First-principles data

ωB97M-V/SMD//B3LYP-D4 run on the second transition state in the aqueous cleavage of the Ga-As bond of Ga(OH)2(H2O)-AsH2 (a cluster model of GaAs) by H3PO4, 4 further explicit waters, etchant at 1 mol/L, a path on which the metal first binds the new group; at this point: 2 H transfers finished: bond order (Wiberg) of the Ga–As linkage to the departing fragment = 0.83, central Ga atomic charge (IAO) = 1.14 e, IAO partial charge of the leaving arsenic atom = 0.17 e
ωB97M-V/SMD//B3LYP-D4 run on second transition state in the aqueous cleavage of the Ga-As bond of Ga(OH)2(H2O)-AsH2 (a cluster model of GaAs) by acid hydrolysis with H3O⁺, 1 further explicit water, etchant at 1 mol/L, hydrolysis; at this point: Ga-As breaks (remark: the vibrations don't confirm a saddle) finished: bond order (Wiberg) of the Ga–As linkage to the departing fragment = 0.11, central Ga atomic charge (IAO) = 1.40 e, IAO partial charge of the leaving arsenic atom = 0.14 e
ωB97M-V/SMD//B3LYP-D4 run on the second intermediate in the aqueous cleavage of the Ga-As bond of Ga(OH)2(H2O)-AsH2 (a cluster model of GaAs) by HF, 3 further explicit waters, etchant at 1 mol/L, a path on which the metal first binds the new group; at this point: with the bond whole and a new group other than water on the metal finished: bond order (Wiberg) of the Ga–As linkage to the departing fragment = 0.47, central Ga atomic charge (IAO) = 1.25 e, IAO partial charge of the leaving arsenic atom = 0.31 e, Ga-F Wiberg bond order (new bond) = 0.55
ωB97M-V/SMD//B3LYP-D4 run on the second transition state in the aqueous oxidation of the Ga-As bond of GaCl2(H2O)-AsH2 (a cluster model of GaAs) by H2O2, 3 further explicit waters, etchant at 1 mol/L, multistep oxidation; at this point: Ga-As breaks finished: bond order (Wiberg) of the Ga–As linkage to the departing fragment = 0.23, central Ga atomic charge (IAO) = 0.98 e, IAO partial charge of the leaving arsenic atom = 0.66 e